r2SCAN+rVV10 shifted to the HSE06 gap gives SrGeS2 [C2/m] a direct absorption onset at α = 10 μm⁻¹ of 1.33 eV and a direct absorption coefficient at 589 nm of 7.3 per μm.